| formula | space group | system | method | remark | principal ²⁷Al hyperfine coupling of smallest magnitude [MHz] | intermediate-magnitude principal value of the ²⁷Al hyperfine tensor [MHz] | largest-magnitude principal value of the ²⁷Al hyperfine tensor [MHz] |
|---|---|---|---|---|---|---|---|
| wurtzite AlN | P63mc | C on N's site next to C on N's site, charge -1, spin 1/2, about Cs symmetry, nucleus: Al with 2 N at 1.89 Å and 2 C at 1.94 to 1.97 Å, 1.97 Å from the atom with the most spin | DFT-HSE06 | the isotropic part lacks core polarization | -35.8 | -77.2 | -77.7 |